{"formula": "Ge₂N₂O", "sg": "Cmc2₁", "case": "neutral lithium at an interstitial site, 30-atom simulation cell, with respect to the elemental phases", "xc": "SevenNet-l3i5 (machine-learned potential)", "formation energy [eV]": -1.21}